DFT results

We ran r2SCAN on LaYSc2 (#38) and found that its formation enthalpy is 0.07 eV per atom.

When K2ReOBr5 (I4mm) is calculated with HSE06, the theoretical minimum direct band gap is 2.20 eV, the theoretical band gap including spin-orbit coupling is 2.11 eV and the theoretical direct band gap with SOC is 2.23 eV.

When NbMnIrGa (#216) is calculated with r2SCAN, the max. atomic-sphere spin moment m_s is 3.47 Bohr magnetons.

When La3Ni8Sn (#160) is calculated with r2SCAN, the Sn 5s electron count per atom (filled states) is 1.4, the Sn 5s-band center vs. E_F (occupied states) is -7.86 eV, the Sn 5p electron count per atom (filled states) is 2.8 and the Sn 5p-band center vs. E_F (occupied states) is -3.58 eV.

When ZrMnNi (#74) is calculated with r2SCAN, the density of states at the Fermi level is 0.73 per eV per atom.

When YIrSb (Pnma) is calculated with r2SCAN, the Y 4d partial density of states at the Fermi level per eV per Y atom is 0.44, the Ir 5d partial density of states at the Fermi level per eV per Ir atom is 0.42, the Sb 5s partial density of states at the Fermi level per eV per Sb atom is 0.029 and the Sb 5p partial density of states at the Fermi level per eV per Sb atom is 0.27.

When K2AgRhF6 (#225) is calculated with r2SCAN shifted to the HSE06 gap, the RI (long-wavelength limit) is 1.69, the ε_∞ is 2.85, the refractive index at 589 nm is 1.73, the Abbe number V_d is 19, the energy at which direct absorption first reaches 1 per micrometre is 4.47 eV and the theoretical absorption onset relative to the band gap is 0.72 eV.

We ran r2SCAN on Fe6ZnAl (#38) and found that its μ_0M_s is 1.84 T and its spin polarization P at the Fermi energy is -39 %.